compound, system, method, remark, "segregation energy per In atom from the film center, negative if favored [eV per In]"
a free-standing (10-10) film of 6 cation layers cut from wurtzite (P63mc) ZnO, "2×1 cell, bare, doped with 1 In for Zn and 1 N for O per 34 Å² cell, dopants in the outermost cation layer", one-shot HSE06 on r2SCAN+rVV10 orbitals and geometries, the same calculation in r2SCAN+rVV10 missed its lab check, -0.567
a free-standing (100) film of 6 cation layers cut from polar orthorhombic (Pca21) Hf0.5Zr0.5O2, "polar axis c, Hf and Zr in alternate planes, 1×2 cell, bare, doped with 2 In for Hf and 1 O vacancy per 51 Å² cell, dopants in the outermost cation layer at the face with the lower vacuum level before doping", PBEsol on r2SCAN+rVV10 geometries, the same calculation in r2SCAN+rVV10 missed its lab check; the doped film is only metastable; the doped film is only metastable with the dopants in the middle; includes a rearrangement of a face with the dopants in the middle, -0.635
free-standing (101) slab of tetragonal (P42/nmc) ZrO2 with 6 cation layers, "Miller indices based on a 3.6 × 3.6 × 5.2 Å unit cell, unpassivated, 2 In_Zr + 1 V_O per 45 Å² cell, In in the first subsurface cation layer", LDA on r2SCAN+rVV10 geometries, the same calculation in r2SCAN+rVV10 missed its lab check; the doped film is only metastable with the dopants in the middle; includes a rearrangement of a face with the dopants in the middle, -0.418
a free-standing (110) film of 6 cation layers cut from rutile (P42/mnm) TiO2, "2×1 cell, bare, doped with 2 In for Ti and 1 O vacancy per 38 Å² cell, dopants in the second cation layer", r2SCAN on r2SCAN+rVV10 geometries, the same calculation in r2SCAN+rVV10 missed its lab check, -0.131